DFT results

According to PBEsol, a (010) film of Pt₅In (about 12 Å thick, with Ni for the outermost Pt) has an electron work function of 4.7 eV.

At the r²SCAN level, a (101) film of MgSc₄Ag (about 13 Å thick) shows an electron work function of 3.2 eV.

According to LDA, the (110) surface of AuCu2Zn [Pmmm] (17.4 Å film) has an electron work function of 5.2 eV.

According to PBEsol, a (001) film of BaIrAs₂ (about 11 Å thick (on the ordered crystal's own axes)) has an electron work function of 3.4 eV.

According to HSE06, the (010) surface of V₉Ir [C2/m] (8.4 Å film) has an electron work function of 4.9 eV.

According to optB88-vdW, the (100) surface of Nb3Si2 [P4/mbm] (13.4 Å film) has an electron work function of 4.6 eV.

According to HSE06, the (010) surface of Ni₃Sn₂Sb₂ [Cm] (10.1 Å film) has an electron work function of 4.6 eV.

At the HSE06 level, the (101) surface of Ir₂AuSi₂ [I4/mmm] (3.5 Å film) shows an electron work function of 4.3 eV.

At the r²SCAN level, the (100) surface of RbCuCl₃ [I4/mcm] (14.1 Å film) shows an electron work function of 6.5 eV.

At the HISS level, the (10-11) surface of TiIr₃ [P6₃/mmc] (9.6 Å film) shows an electron work function of 4.6 eV.

At the HSE06 level, the (001) surface of Pt₄NiCu₄ [I4/mmm] (3.7 Å film) shows an electron work function of 5.1 eV.

At the r²SCAN level, the (110) surface of Ca₈Ga₂Si [C2/m] (9.9 Å film) shows an electron work function of 2.8 eV.

At the r²SCAN level, the (110) surface of Ru₅GeSi₄ [P4/mmm] (8.3 Å film) shows an electron work function of 4.9 eV.

At the LDA level, the (10-11) surface of RhCo4 [R-3m] (8.8 Å film) shows an electron work function of 5.0 eV.

According to r²SCAN, the (11-20) surface of Rh₃Cu [R-3m] (5.3 Å film) has an electron work function of 4.7 eV.

At the HSE06 level, the (001) surface of CaMgAuAl [C2/m] (15.1 Å film) shows an electron work function of 3.2 eV.

According to HSE06, the (110) surface of Mn₂CoZn [F-43m] (4.0 Å film) (remark: doubtful) has an electron work function of 3.8 eV.

At the SG4 level, the (110) surface of Sc3Ir2Zn [P4/mmm] (9.0 Å film) shows an electron work function of 3.8 eV.

According to r²SCAN, a (110) film of Sr₄RhAg₂ (about 13 Å thick (on the ordered crystal's own axes)) has an electron work function of 2.6 eV.

According to r2SCAN+SOC, the (100) surface of Nb₂CuSi₂ [Immm] (3.7 Å film) has an electron work function of 4.2 eV.

According to HSE06, the (11-20) surface of SrMgPdAg [R3m] (4.6 Å film) (remark: doubtful) has an electron work function of 3.4 eV.

At the v2-sregTM level, the (010) surface of TiV₂WN₂ [Imm2] (8.4 Å film) shows an electron work function of 3.9 eV.

According to TM, the (001) surface of Pt₄Ag [C2/m] (12.0 Å film) has an electron work function of 5.7 eV.

At the r²SCAN level, the (100) surface of TiAl₆ [C2/m] (4.7 Å film) shows an electron work function of 3.9 eV.